Within PBEsol on r2SCAN geometries, the recoil ejection of F from the surface of F/Si(100) at a coverage of 13.5 nm⁻² (substrate initially bare with p(2×2) buckled dimers) (outermost F coordinated to 1 Si of the surface, kicked straight out along the normal, lateral cell area 1.18 nm², 0 K) (remark: the same calculation in r2SCAN missed its lab check on differences between elements' cohesive energies) is found to have an unrelaxed binding energy of F (cost of removal as a neutral atom, all atoms fixed) of 6.10 eV.
Within optB88-vdW//rev-vdW-DF2, CH2 adsorbed on Si-terminated NiSi2(111) (remark: the same calculation in rev-vdW-DF2 missed its lab check) is found to have a formation energy referenced to gas-phase CH4 and H2 of 1.05 eV.
A Ni-on-Ti substitution (Ni_Ti) in TiAlN2 (I4_1/amd, #141) (atomically ordered alloy) was studied in optB86b-vdW on r2SCAN geometries (remark: not checked against measurements), where its heat of solution of nickel (references: bulk Ni and bulk Ti) equals 4.23 eV.
gaseous AlCl2(OSiH3) (name: dichloro(siloxo)aluminium) was studied in r2SCAN-D4//ωB97X-D3(BJ) (remark: not checked against measurements), where its vertical ionization energy equals 10.50 eV, its adiabatic IP equals 10.35 eV, its adiabatic electron affinity EA_ad equals 1.28 eV and its VDE of the anion equals 2.63 eV.
the reaction RuCl2* → RuCl* + Cl* on Ru/Si-terminated CsCl-type RuSi(110) was studied in r2SCAN+rVV10//rev-vdW-DF2 (remark: the same calculation in rev-vdW-DF2 missed its lab check), where its activation energy from the adsorbed reactant equals 0.88 eV.
Within r2SCAN-D4//ωB97X-D3(BJ), the gas-phase electron-impact dissociative ionization e + SbFCl2 → SbFCl⁺ + Cl + 2e (remark: not checked against measurements) is found to have a thermodynamic threshold energy at 0 K of 12.01 eV.
A Zn atom (bonded to 5 O; 2.82 Å from the defect) at interstitial H (charge -1; as a hydroxyl; nearest metals Zn at 2.3 Å, In at 2.5 Å, In at 2.8 Å, Zn at 2.8 Å and Ga at 3.1 Å) in amorphous In-Ga-Zn-O (In:Ga:Zn = 1:1:2) was studied in DFT-r2SCAN (remark: not checked against measurements; a learned potential made the glass; it may ionize in a larger cell; metals trap two of the electrons, and in HSE06 such forms are almost never as stable as charge +1; includes a lasting rearrangement of the glass; without the cell's charged background, about 0.2 eV higher per unit of positive charge; with the core hole its sign may differ), where its initial-state Zn 1s core-level binding energy shift relative to the Zn average in the defect-free film equals -0.19 eV and its initial-state chemical shift of the Zn 1s XPS binding energy from the same atom's defect-free value equals 0.39 eV.
The reaction Zr(C2H5)2* + F* + C2H6(g) → Zr(C2H5)3* + HF(g) at a top Zr atom (originally bonded to already come out onto the surface, 6.4 Å from its site, and has 6 F) on fluorinated m-ZrO2(-111) with 18.0 F/nm² (after surface restructuring, in a cell of 1.33 nm²) was studied in RPBE//r2SCAN+rVV10 (remark: not checked against measurements; includes a rearrangement of the surface; the surface has many rebuilt forms, and lower ones may exist; the surface is metastable, as it has a lower form), where its ligand uptake energy (negative = exothermic) equals 2.32 eV.
the gas-phase dissociative ionization e⁻ + Hf(EtCp)(NMe2) → Hf(EtCp)⁺ + NMe2 + 2 e⁻ was studied in ωB97M-V//ωB97X-D3(BJ) (remark: not checked against measurements; spin-contaminated; a ground state's spin is unsure), where its thermodynamic threshold energy at 0 K equals 9.70 eV.
Within HSE06 ΔSCF on r2SCAN geometries, a metal with a share of the trapped electrons at interstitial H (charge -1; with two electrons trapped on metals) in amorphous In-Zn oxide (In:Zn = 1:3) (remark: not checked against measurements; a learned potential made the glass; most sites may ionize in a larger cell; some sites include a lasting rearrangement of the glass; most sites are probably less stable than at charge +1) is found to have an In 3d binding energy shift scatter (1σ, 14 sites where the selected atom is In) of 0.24 eV and a Zn 2p binding energy shift scatter (1σ, 9 sites where the selected atom is Zn) of 0.30 eV.
Within a collision-limit estimate on PBE0-D3(BJ), the gas-phase reaction InCl3(thf) → InCl3 + THF (thf: tetrahydrofuran) (remark: not checked against measurements) is found to have a log₁₀ of the upper-bound high-pressure-limit rate coefficient in s⁻¹ at 200 °C of 6.4, a log₁₀ of the upper-bound high-pressure-limit rate coefficient in s⁻¹ at 300 °C of 8.4 and a log₁₀ of the upper-bound high-pressure-limit rate coefficient in s⁻¹ at 400 °C of 9.8.
CH3C(CH2)NH2 adsorbed on Cu(111) was studied in RPBE//rev-vdW-DF2 (remark: the same calculation in rev-vdW-DF2 missed its lab check), where its E_ads (negative if bound) equals 0.05 eV and its formation energy referenced to gas-phase CH4, NH3 and H2 equals 3.70 eV.
Within DFT-r2SCAN, a La-on-Y substitution (La_Y) in rhombohedral yttrium oxyfluoride (remark: this charge state isn't settled) is found to have a nearest-neighbour distance dNN of La (neighbour: O), charge +3 of 2.31 Å, an off-center distance of the La dopant, charge state +3 of 0.44 Å, a nearest-neighbour distance dNN of La (neighbour: O), charge +1 of 2.32 Å, an off-center distance of the La dopant, charge state +1 of 0.04 Å, a nearest-neighbour distance dNN of La (neighbour: O), charge -1 of 2.36 Å and an off-center distance of the La dopant, charge state -1 of 0.07 Å.
A Zn atom (neighbours O at 1.95, 1.99, 2.04 and 2.09 Å; nearest metal Ga at 2.78 Å; 2.13 Å from the defect) at an O vacancy (charge +2; the missing O was bonded to 1 Ga and 3 Zn; nearest metals Zn at 2.1 Å, Zn at 2.6 Å, Zn at 2.7 Å, Ga at 2.9 Å and In at 3.5 Å) in non-crystalline InGaZnO4 was studied in HSE06 on r2SCAN geometries (remark: such values missed their lab check; a learned potential made the glass), where its ⁶⁷Zn quadrupolar coupling constant C_Q equals 22.4 MHz and its EFG asymmetry parameter η equals 0.31.
Within transition-state theory on RPBE//r2SCAN+rVV10, the reaction Zn(CH3)2(g) → ZnCH3* + CH3* (dissociative adsorption; ZnCH3 goes to the P atom and CH3 to the In atom) at two top atoms that surface each other across a trough (bare In and bare P) on adsorbate-free InP(110) (periodic surface cell, 1.47 nm²) (remark: r2SCAN+rVV10 missed its lab check on barriers) is found to have a log10 of the reaction rate per free site in s⁻¹ from the gas at 1 Torr and 550 °C of 0.5 and a log10 of the reaction rate per free site in s⁻¹ from the gas at 1 Torr and 700 °C of 0.8.
Within r2SCAN+rVV10, a Na-on-Sb substitution (Na_Sb) in α-antimony tritelluride is found to have a QTAIM charge of the Na atom with the defect in the -2 charge state of 0.82 e.
Within RPBE//rev-vdW-DF2, the reaction SiCl3N(C(CH3)(NCH3))(CH3)* → Me-amd* + SiCl3* on Ni-terminated δ-Ni2Si(100) (axes b < a < c) (Me-amd: N,N'-dimethylacetamidinate) (remark: DFT didn't follow the whole path; further bonds break past the saddle) is found to have an apparent activation energy relative to the gas-phase reactant of 0.90 eV.
A surface Ti atom (bonded to 5 N, and to Cl of the adsorbate; 0.1 Å above the adsorbate-free surface's top heavy atom) beside the adsorbed product of the step HfCl4 → HfCl3* + Cl* on clean TiN(100) surface (at a coverage of 0.86/nm²) was studied in r2SCAN ΔSCF on r2SCAN+rVV10 geometries (remark: its lab check passed, but had no case like this; the program warned about the relaxation's electronic state; its calibration, in a metal, may not carry over; the product may have lower forms), where its Ti 2p3/2 core-level binding energy relative to EF (calibrated against one experimental peak) equals 455.26 eV.
Within r2SCAN+rVV10, the reaction La(PMe3)* + 3 F* → La vacancy + LaF3(PMe3)(g) at a top La atom (originally bonded to 9 F) on (0001) surface of LaF3 (1.33 nm^2 surface supercell) (remark: not checked against measurements) is found to have a ΔE_des of the etch product of 6.35 eV.
Within DD-PBE0 on HSE06 geometries, a defect pair of an O interstitial and an O interstitial (O_i–O_i) in α-quartz silicon dioxide (P3_221, #154) (charge -1, spin 1/2, about C1 symmetry, nucleus: O with 1 O at 1.31 Å and 1 Si at 2.03 Å, part of the defect and with the most spin) (remark: the sign means little, as η is near 1) is found to have an eQV_zz/h at the ¹⁷O nucleus of 14.2 MHz.
the Cl–Ag pair (neutral atoms, isolated) (lowest-energy state found, μ > 0 for Ag(δ+) polarity) was studied in scalar-relativistic r2SCAN, where its μ(R = 0.25 Å) equals -0.59 D, its μ(R = 0.3 Å) equals -0.21 D, its μ(R = 0.35 Å) equals -1.56 D, its μ(R = 0.4 Å) equals -2.22 D, its μ(R = 0.45 Å) equals -3.30 D and its μ(R = 0.5 Å) equals -2.16 D.
Within harmonic transition-state theory on rev-vdW-DF2, the reaction Sc(acac)2* → Sc(acac)* + acac* on Al/Sc-terminated Al3Sc(111) (acac: acetylacetonate) (remark: this method missed its lab check on barriers; an earlier saddle may be higher) is found to have a log10 kf(200 °C) in s⁻¹ of 5.5, a log10 kf(300 °C) in s⁻¹ of 7.0, a log10 kf(400 °C) in s⁻¹ of 8.0 and a lg(k_rev/s⁻¹) at 300 °C, site-normalised, unit coverages of 11.4.
the reaction CHC(O)CHC(C)O* + O* → CC(O)CHC(C)O* + OH* on Rh(211) was studied in harmonic transition-state theory on r2SCAN+rVV10//rev-vdW-DF2 (remark: the same calculation in rev-vdW-DF2 missed its lab check on barriers; the slab's lower magnetic state isn't used), where its base-10 logarithm of the per-site forward rate constant in s⁻¹ at 200 °C and unit coverages equals 0.7, its base-10 logarithm of the per-site forward rate constant in s⁻¹ at 300 °C and unit coverages equals 2.8, its base-10 logarithm of the per-site forward rate constant in s⁻¹ at 400 °C and unit coverages equals 4.3 and its lg(k_rev/s⁻¹) at 300 °C, site-normalised, unit coverages equals -4.0.
Within DFT-HSE06, interstitial Ta in α-SnO (P4/nmm) (remark: an unsure finite-size correction; a lower state may be missing; spin-orbit coupling matters here, and is left out; less sure for a partly filled d or f shell; a charge may not be stable; this method missed its lab check) is found to have a transition level ε(3+/2+) measured from the VBM of 0.03 eV, a transition level ε(3+/2+) measured down from the CBM of 0.31 eV, a transition level ε(2+/+) measured from the VBM of 0.19 eV, a transition level ε(2+/+) measured down from the CBM of 0.15 eV, a transition level ε(+/0) measured from the VBM of 0.22 eV and a transition level ε(+/0) measured down from the CBM of 0.12 eV.